First-principles data

When the reactant complex of the gas-phase reaction Ru(EtCp)(dmpd) + C6H5OH → Ru(OC6H5)(EtCp) + Hdmpd (singlet; second reactant: a molecular model of a phenolic hydroxyl; surface modeled: an oxidised carbon mask, or a resist; Hdmpd: 2,4-dimethyl-1,3-pentadiene, dmpd: 2,4-dimethylpentadienyl) is calculated with PBE0-D3(BJ)//ωB97X-D3(BJ) (remark: not checked against measurements), the ΔH(298 K) relative to separated reactants is -38.5 kJ/mol. When a Pbcn Hf₀.₅Zr₀.₅O₂ (111) slab in vacuum (4 cation layers) (indexed on a 4.9 × 5.7 × 5.2 Å cell, Hf and Zr in alternate planes, bare) is calculated with one-shot HSE06 on r2SCAN+rVV10 orbitals and geometries (remark: not checked against measurements; it may have no barrier to the lower form; only metastable), the surface energy γ (mean of both faces) is 1.3 J m⁻² and the energy measured from that of the bulk P21/c monoclinic structure is 569.2 meV per cation. We ran LAK ΔSCF on r2SCAN geometries on an O atom (neighbours Ga at 1.83 Å (which has 4 O), Ga at 1.89 Å (4 O), Ga at 1.97 Å (5 O); 2.29 Å from the defect) at an O vacancy holding one H (charge +1; as H on metal; the missing O was bonded to 4 Ga; nearest metals Ga at 1.8 Å, Ga at 2.0 Å, Ga at 2.2 Å, Ga at 2.2 Å and Ga at 3.3 Å) in amorphous indium gallium oxide with an atomic In:Ga ratio of 1:2 (remark: not checked against measurements; a learned potential made the glass; without the cell's charged background, about 0.2 eV higher per unit of positive charge) and found that its O 1s core-level binding energy shift relative to the O average in the defect-free film is 0.55 eV. We ran r2SCAN+rVV10 on w-Al₀.₇₅Sc₀.₂₅N:Y with Y at 8.33% of cation sites ((0001) film at -3% biaxial strain, one quasi-random Al32Sc12Y4N48 cell, single domain) (remark: not checked against measurements) and found that its elastic stiffness C11 is 315 GPa, its elastic stiffness C12 is 174 GPa, its elastic stiffness C13 is 133 GPa, its elastic stiffness C33 is 282 GPa and its elastic stiffness C44 is 72 GPa. When interstitial S in Al (Fm-3m) is calculated with PBEsol + defect scattering theory, the residual resistivity increase per at.% of defects, dilute limit is 4.41 μΩ cm per at.%. When Ti on In's site in wurtzite InN (P63mc) (with chemical potentials relative to the elements of -3.77 eV for Ti and 0 eV for In) is calculated with r2SCAN with HSE06 band edges + a hydrogenic model with r2SCAN's band mass (remark: an unsure finite-size correction; not checked against measurements), the defect formation energy of the 0 charge state for EF at the valence band edge is -0.50 eV. We ran DFT-r2SCAN on the lutetium nickel phosphide Lu₂Ni₁₂P₇ (P6̄, #174) (r2SCAN structure) and found that its ⟨vF⟩ is 2.09 ×10⁵ m/s. When Rh(acac)(cod) adsorbed on Rh(111) precovered with 5.7 NH per nm² (1.57 nm² cell, acac: acetylacetonate, cod: 1,5-cyclooctadiene) is calculated with optB88-vdW//rev-vdW-DF2 (remark: the same calculation in rev-vdW-DF2 missed its lab check on clean surfaces; it binds differently on the clean surface), the ΔE_ads relative to the clean surface (positive = weaker adsorption) is 1.15 eV.